A sheet of FeCoPI (Pmm2) (1 layer) was studied in r²SCAN+rVV10, where its E_f equals 0.2 eV per atom.
Within PBEsol+D3(BJ), Ge6Mg5O24Zn7 (P1, triclinic) (remark: doubtful: it includes the strain energy of another functional's geometry) is found to have an E_f of -1.9 eV per atom.
Within SCAN+rVV10, HfIn3Ti12 (Imm2, orthorhombic) (remark: doubtful: it includes the strain energy of another functional's geometry) is found to have an E_f of -0.2 eV per atom.
Within PBEsol, CaCu3La2 (P4/mmm, tetragonal) is found to have an E_f of -0.1 eV per atom.
Within PBEsol, lanthanum scandium oxide (R-3c, rhombohedral) is found to have an E_f of -3.6 eV per atom.
Within r²SCAN, Ge4SiSn3Zr8 (Cm, monoclinic) is found to have an E_f of -0.7 eV per atom.
Mg4SeTe7Zn4 (Pmm2, orthorhombic) was studied in PBEsol, where its E_f equals -0.6 eV per atom.
ScRu2Ga2 (P4/mbm) was studied in r²SCAN+SOC (remark: doubtful: it includes the strain energy of another functional's geometry), where its E_f equals -0.5 eV per atom.
Al4Ge2LaNi (R-3m, rhombohedral) was studied in MS0 (remark: doubtful: it includes the strain energy of another functional's geometry), where its E_f equals -0.5 eV per atom.
Within r²SCAN+D3(BJ)-ATM, Au3BaO6Sr2 (C2/m, monoclinic) is found to have an E_f of -1.5 eV per atom.
Within rVV10, Pd2S3 (Pmmn, orthorhombic) is found to have an E_f of -0.3 eV per atom.
Within SCAN, PdNi2AuIn6 (Pm) (remark: doubtful: it includes the strain energy of another functional's geometry) is found to have an E_f of -0.3 eV per atom.